Calculations on a neutral interstitial O atom in gold [R-3m, #166] (27-atom cell, from the pure elements) with rVV10 (remark: doubtful) yield a defect formation energy of 0.94 eV.
With WC, we obtain for Al1 Au1 Hf1 [P-6m2, #187] (remark: doubtful) a density of states within about 0.4 eV of the Fermi level of 0.501 states/eV per atom.
Calculations on a (1 1 0) slab of cubic Rb₃Bi (9.5 Å film) with AM05 yield a surface energy of 0.29 J/m².
Calculations on a neutral In vacancy (site 1 of 2) in CdIn2GeO6 [R3] (40-atom cell, from the pure elements) with SOGGA (remark: doubtful: it includes the strain energy of another functional's geometry) yield a defect formation energy of 8.20 eV.
With v2-sregTM, we obtain for a (10-10) film of Ca6AuSb2 (about 14 Å thick (on the ordered crystal's own axes)) a work function of 2.81 eV.
With BEEF-vdW, we obtain for a Sn atom occupying a Bi lattice site (14-fold site) in Bi4 F2 O1 Sr8 [I4/mmm, #139] (1 in 8) (remark: doubtful: the moment doesn't fit the electron count, so bands are partly filled on this k-mesh) a net spin moment of the cell of 0.525 μB and a largest spin moment on one atom of 0.083 μB.
Calculations on a neutral interstitial H atom in Pb3 S5 Zn2 [C2/m, #12] (30-atom cell) with hybrid DFT (HSE06) yield a calculated widest gap near the Fermi level of 1.204 eV and a calculated gap between filled and empty levels of 0.000 eV.
Calculations on a neutral Hf vacancy (site 1 of 2) in ordered Hf₀.₇₅Zr₀.₂₅O₂ [I-42m, #121] (24-atom cell) with DFT (r2SCAN) (remark: doubtful: the result may have an error that comes from the set-up or the analysis) yield a mean outward shift of the defect site's first shell of neighbours of 0.043 Å.
Calculations on an ultrathin sheet of ordered MoSe₁.₅Te₀.₅ [Pm, #6] (2 layers) with r²SCAN+D3(BJ) yield a density of states within about 0.2 eV of the Fermi level of 0.148 states/eV per atom.
Calculations on Ca1 O8 Zn7 [P3m1, #156] with MACE-MPA-0 (machine-learned potential) yield a shear modulus (Hill average) of 32.08 GPa, a Young's modulus (Hill average) of 88.10 GPa, an elastic constant C11 of 161.5 GPa, an elastic constant C12 of 99.67 GPa, an elastic constant C13 of 88.42 GPa and an elastic constant C33 of 164.2 GPa.
With SOGGA, we obtain for a (1 0 1) slab of Al4 V2 Y1 [I4/mmm, #139] (8.2 Å film) (remark: doubtful: it includes the strain energy of another functional's geometry) a surface energy of 1.99 J/m².
With DFT (r2SCAN), we obtain for Cr7 Fe1 V1 [Fmm2, #42] (remark: doubtful: the run may have ended in a false, metastable or unconverged electronic or spin state) an energy of formation of 0.24 eV per atom.
Experiment gives bulk CdTe (F-43m) a band gap of 1.5 eV (bulk). With hybrid DFT (HSE06), we obtain for a (1 0 1) slab of cadmium(II) telluride [P4₂/mnm, #136] (11.9 Å film) a calculated smallest direct gap of 2.234 eV.
With HSE12s, we obtain for a (11-20) slab of Ca4 Cl1 I1 N2 [R-3m, #166] (9.2 Å film) an ionization potential of 3.74 eV.
Calculations on a (1 0 0) slab of Ba1 Ga2 Pt2 [P4/nmm, #129] (4.4 Å film) with DFT (r2SCAN) yield a mean distance to the nearest neighbour of 2.599 Å, a distance between the film's outermost nuclei of 2.726 Å and a shortest distance between two atoms of 2.472 Å.
Calculations on a Pd atom occupying an Au lattice site (8-fold site) in Au3 Nb1 Zr4 [P4/mmm, #123] (1 in 12) with DFT (r2SCAN) yield a substitution energy of -0.11 eV.